Calculated properties

crystal & symmetry & case & observed & method & remark & result \\
\hline
NaCuCoTeSe & P3m1 & - & - & SOGGA & - & density of states within about 0.4 eV of the Fermi level 0.852 states/eV per atom; spin polarisation near the Fermi level -37.36 %; largest spin moment on one atom 1.663 μB \\
Sc2SbS & R-3m & - & - & DFT (LDA) & - & volume 19.9 Å³ per atom \\
C6H5FN2 & P-1 & - & - & HSE06+D3(BJ) & - & volume 10.6 Å³ per atom \\
InAl4P4Sb & R3m & - & - & DFT-PBEsol & - & calculated smallest direct gap 0.641 eV \\
NaScTe2 & R-3m & fixed NaLuTe2 cell & - & DFT-PBEsol & - & shear modulus (Hill average) 17.71 GPa; Young's modulus (Hill average) 43.56 GPa; elastic constant C11 59.24 GPa; elastic constant C12 13.87 GPa; elastic constant C13 14.51 GPa \\
PdTe2 & P-3m1 & +3% biaxial strain in the (10-10) plane & - & DFT (LDA) & - & density of states within about 0.2 eV of the Fermi level 0.495 states/eV per atom; mean Fermi velocity 6.320 10⁵ m/s; energy relative to the unstrained cell 13.20 meV/atom; mean in-plane stress, positive in tension 2.933 GPa \\
LaHO2 & P21/m & fixed TbHO2 cell & - & DFT-PBEsol & doubtful & hole mass (harmonic mean over directions) 2.643 m_e \\
MnFe7 & Fm-3m & - & - & SevenNet-l3i5 (machine-learned potential) & - & longitudinal speed of sound in a polycrystal 4.783 km/s; transverse speed of sound in a polycrystal 2.692 km/s; elastic Debye temperature 403.6 K \\
BaSrMg5Cu5 & Pmmm & - & - & PET-OMat-S (machine-learned potential) & - & lowest optical phonon at the zone centre (negative if imaginary) 56.21 cm⁻¹ \\
Hf2TiRu & P4/mmm & - & - & OFR2 & - & volume 17.9 Å³ per atom \\
UTcC2 & Pnma & [001]–[100] shear strain: +1.5% & - & optB86b-vdW & - & density of states within about 0.4 eV of the Fermi level 1.253 states/eV per atom \\
Co4Fe & R-3m & - & - & MACE-MPA-0 (machine-learned potential) & - & volume 11.2 Å³ per atom \\
BaSrCa4P2Bi2 & I4mm & - & - & DFT-r2SCAN & doubtful & hole mass (harmonic mean over directions) 0.604 m_e \\
Nb4IrRhAl6 & P-3m1 & - & - & MS2 & - & density of states within about 0.4 eV of the Fermi level 0.545 states/eV per atom \\
MgNi2Cl6 & C2/m & - & - & PBEsol+DMFT & - & largest lasting moment of a d shell in the paramagnet 1.874 μB; largest instantaneous moment of a d shell 1.907 μB \\
GdYP2 & R-3m & -1.2% (0001) biaxial strain & - & DFT-r2SCAN & - & density of states within about 0.2 eV of the Fermi level 0.083 states/eV per atom; spin polarisation near the Fermi level 25.31 %; largest spin moment on one atom 6.790 μB \\
V2Ta5 & I4/mmm & - & - & MACE-MPA-0 (machine-learned potential) & - & formation energy 0.04 eV per atom \\
RuSe2 & P42/mnm & - & RuSe2 (Pa-3): optical gap = 1.0 eV (300 K, direct) & LAK & - & calculated band gap 0.00 eV \\
PtNi2CuRu4 & P4mm & - & - & DFT (LDA) & - & calculated band gap 0.00 eV \\
scheelite-type ZrSiO4 & - & +1.5% (110) biaxial strain & - & DFT-HSE06 & - & calculated smallest direct gap 6.061 eV; hole mass (harmonic mean over directions) 1.561 m_e; energy relative to the unstrained cell 5.520 meV/atom; mean in-plane stress, positive in tension 6.280 GPa \\
PdNSe2F6 & Cmmm & - & - & SOGGA & - & density of states within about 0.2 eV of the Fermi level 0.172 states/eV per atom \\
Sc3Sn3Si2 & P-62m & +3.6% shear strain between [1-100] and [11-20] & - & DFT-r2SCAN & - & mean distance to the nearest neighbour 2.763 Å; shortest distance from Sc to its first shell of neighbours 2.862 Å; longest distance from Sc to its first shell of neighbours 3.208 Å \\
Sb3S4 & R-3m & - & - & rev-vdW-DF2 & - & density of states within about 0.2 eV of the Fermi level 0.387 states/eV per atom \\
Fe4NiGa5 & P4/mmm & - & - & v2-sregTM & - & density of states within about 0.2 eV of the Fermi level 0.888 states/eV per atom; spin polarisation near the Fermi level -61.59 %; largest spin moment on one atom 0.941 μB \\
BSe & R-3m & at a pressure of 1 GPa & - & r2SCAN+D4 & - & hole mass (harmonic mean over directions) 0.509 m_e \\
Ca5Au4Mg & P4/mmm & - & - & DFT (LDA) & - & calculated band gap 0.00 eV \\
In4Al2PSb5 & P3m1 & - & - & DFT-PBEsol & - & volume 31.2 Å³ per atom \\
Ba3GeO4 & P4/mmm & - & - & DFT-HSE06 & - & calculated band gap 1.65 eV \\
Sc5GaTe4 & I4/m & at a pressure of 0.5 GPa & - & r2SCAN-L & - & density of states within about 0.2 eV of the Fermi level 0.532 states/eV per atom \\
Ga2PSb & Pmc21 & - & - & DFT-PBEsol & - & formation energy -0.21 eV per atom \\
Rb4RuO4 & C2/m & - & - & DFT-r2SCAN & - & formation energy -1.39 eV per atom \\
CsSrCaO6Br & R3 & - & - & DFT-PBEsol & - & electron effective mass 0.84 electron masses \\